Calculated properties

Mn3CuIn4 (space group I4/mmm) by BEEF-vdW (remark: not the ground state; doubtful) → mixing energy relative to MnIn and CuIn in the P4/mmm structure -9.017 meV atom⁻¹
In$_{4}$Cu$_{3}$Mn (space group I4/mmm, tetragonal) by PBEsol+SOC (remark: doubtful: the cell and its end members may not have kept one structure) → mixing energy relative to MnIn and CuIn in the P4/mmm structure -33.55 meV atom⁻¹